First-principles data

Task: estimate the DFT-r2SCAN result for Nb₂BAs in P6₃/mmc, No. 194.
Answer: volume 14.9 Å³/atom

Task: estimate the DFT-r2SCAN result for Be₆B in R3̄, No. 148.
Answer: volume 7.7 Å³/atom

Task: estimate the DFT-r2SCAN result for Li₄La₃Pt₄ in Immm, No. 71.
Answer: volume 20.4 Å³/atom

Q: What does DFT-r2SCAN give for Ga₂Al₃SeI₉ in P1, No. 1?
A: The volume is 45.1 Å³/atom.

Q: What does optB86b-vdW give for BiInS2 in P63/mmc?
A: The volume is 26.1 Å³/atom.

Q: What does r²SCAN+rVV10 give for Ru₂ZrGe in Fm3̄m, No. 225?
A: The volume is 15.1 Å³/atom.

Task: estimate the DFT-r2SCAN result for MnFeNi₆ in P6̄m2, No. 187.
Answer: volume 11.0 Å³/atom

Task: estimate the r²SCAN+U result for MgFeRhO4 in Imma.
Answer: volume 10.7 Å³/atom

Q: What does DFT-r2SCAN give for Na₃Li₃As₂ in P3̄m1, No. 164?
A: The volume is 20.1 Å³/atom.

Q: What does DFT-r2SCAN give for Sr₃Mg₂CdZn₃Sb₆ in P31m, No. 157?
A: The volume is 28.9 Å³/atom.

Task: estimate the DFT-r2SCAN result for PdPtZn2 in P4/mmm.
Answer: volume 14.0 Å³/atom

Q: What does DFT-HSE06 give for Mg₇Ge₂Bi₂ in Fd3̄m, No. 227?
A: The volume is 25.6 Å³/atom.